Calculated properties

crystal & space group & functional & cell volume per atom [Å^3/atom] \\
\hline
PbSn4HgSe6 & P2/m & MACE-MPA-0 (machine-learned potential) & 27.4 \\